With DFT-r2SCAN, we obtain for BeSnF4 [C2221] an average volume per atom of 14.8 Å³/atom.
Calculations on Al₄P₃Si₉ [#115] with DFT-PBEsol yield a net magnetic moment μ of 0.00 μB/atom.
Calculations on F₃MoO₃Tl₃ [#146] with DFT-r2SCAN yield an electronic contribution to the dielectric constant from r2SCAN of 4.06.
Calculations on Ge₃P₂ [#12] with DFT-HSE06 yield a calculated E_g^dir of 1.51 eV.
Calculations on TlScO2 [R-3m] with r2SCAN, of the electrons alone, at long wavelengths yield a refr. index of 2.810 and an optical anisotropy Δn of 0.468.
With DFT-r2SCAN, we obtain for LaZr2Si2 [Cmmm] a highest Γ-point phonon frequency without LO–TO splitting of 373 cm^-1, a frequency of the lowest-lying optical mode of 87 cm^-1 and a frequency of La vibrating in phase with its periodic images of 90 cm^-1.
With DFT-r2SCAN, we obtain for InSr₂ [#194] a spectral width of the transparent region above the lowest plasmon frequency of 0.00 eV, a hyperbolic window width ΔE of 0.00 eV, a chroma √(a*² + b*²) of 20, a L* value of 80, a red–green coordinate a* of -4 and a CIELAB b* of 19.
Calculations on BaCs₄I₆ [#139] with DFT-r2SCAN yield an average volume per atom of 48.5 Å³/atom.
With r2SCAN+rVV10, we obtain for Y2O2Te [I4/mmm] a ρ of 5.91 g/cm3, an energy above the convex hull of competing phases of -128 meV atom⁻¹ and an E_coh of 6.68 eV atom⁻¹.
Calculations on AsF₆Sb [#43] with DFT-r2SCAN yield a largest e_33 over all crystal orientations of 1.00 C m⁻², a largest d_33 over all crystal orientations of 39.1 pC/N, a highest longitudinal piezoelectric g constant of 412.5 mV m/N, a maximum shear piezoelectric coefficient of 69.5 pC/N, a d_h of 8.6 pC/N and a maximum electromechanical coupling coefficient k_t² of 34.3 %.
With DFT-HSE06, we obtain for NPTh [#63] an average volume per atom of 18.4 Å³/atom.
Calculations on CaCd₃ [#221] with DFT-PBEsol yield a ρ of 6.62 g/cm3 and an electronic density of states at the Fermi level N(E_F) of 0.53 per eV per atom.
Calculations on β-B₄CaO₇ with DFT-r2SCAN yield an average volume per atom of 8.1 Å³/atom.
With DFT-r2SCAN, we obtain for LiPS₂Tm₂ [#160] a ΔH_f of -2.02 eV atom⁻¹.
Calculations on As₂AuCa₂Pt [#187] (wavelength: 633, thickness: 10) with r2SCAN+rVV10 yield a chroma √(a*² + b*²) of 6, a solar absorptance of a flat surface of 54 %, a visible light transmittance of a film 10 nm thick of 39 %, a hyperbolic window width ΔE of 0.43 eV and a ΔR between polarizations at 633 nm of 11 points.
With DFT-r2SCAN, we obtain for Nb5B8F2 [P-3m1] a ρ of 6.42 g/cm3, an energy above the convex hull of competing phases of 106 meV atom⁻¹, an E_coh of 6.67 eV atom⁻¹ and an electronic density of states at the Fermi level N(E_F) of 0.31 per eV per atom.